DFT results

r²SCAN predicts that Hf6CN5 (C2/m, No. 12) has a ΔE_f of -1.89 eV per atom.
LDA+U gives V2MoSe6 (P42/mnm, No. 136) a net spin moment of 0.30 μB/atom.